First-principles data

HSE06-D3(BJ)//r2SCAN+rVV10 with a CCSD(T) cluster correction gives the etch step (*Si)2(*SiH)CH + HCl(g) → (*Si)(*SiH)CH2 + *SiCl (HCl breaking the C-Si back bond; C in place of the reacting Si atom) on Si(100)-2×1 with the dangling bond of every dimer atom saturated by one H (1.18 nm² supercell) (remark: r2SCAN+rVV10 missed its lab check on barriers) an activation barrier (from the adsorbed state) of 1.54 eV, a transition-state energy (relative to the separated reactants) of 1.32 eV, a reverse barrier of 1.60 eV and an overall barrier (largest rise from any state to a later one) of 1.54 eV.

optB88-vdW//r2SCAN+rVV10 predicts that the reaction O-H* + RuCp2 → O-Ru(C5H5)* + CpH (RuCp2 = bis(cyclopentadienyl)ruthenium) on amorphous SiO2 with 4.1 OH per 100 Å² of surface (1.45 nm² surface unit cell) (remark: r2SCAN+rVV10 missed its lab check on barriers; one patch of a glass that a learned potential made; the adsorbed and transition states count from slightly different forms of the surface; the reference surface relaxed to a lower form; the slab has a lower form) has an activation barrier (from the adsorbed state) of 1.41 eV.

HSE06-D3(BJ)//r2SCAN+rVV10 predicts that the reaction Cl* + H* → HCl(g) (recombinative desorption) at neighbouring atoms of two dimers in one row (Si-Cl and Si-H) on Si0.5Ge0.5(001)-(2×1) at the Si in-plane lattice parameter (ε = −2.0%), otherwise clean (surface cell area 2.36 nm²) (remark: r2SCAN+rVV10 missed its lab check on barriers; one random arrangement of the alloy; the saddle may be that of another motion) has an activation barrier of 2.20 eV, a reverse barrier (from the adsorbed products) of 0.08 eV and an overall barrier (largest rise from any state to a later one, desorption included) of 2.56 eV.

ωB97M-V//r2SCAN+rVV10 with a CCSD(T) cluster correction gives the etch step (*N)2(*NH)Si(NH2) + COF2(g) → (*N)2(*NH)SiF + NH2(COF)(g) (COF2 replacing NH2) on β-Si3N4(0001) with 6.0 NH2 and 6.0 NH per nm² (1.50 nm² cell) (remark: r2SCAN+rVV10 missed its lab check on barriers; a barrierless path may exist) an activation barrier (from the adsorbed state) of 0.73 eV, a transition-state energy (relative to the separated reactants) of 0.27 eV, a reverse barrier (from the adsorbed products) of 2.58 eV and an overall barrier (largest rise from any state to a later one, desorption included) of 0.73 eV.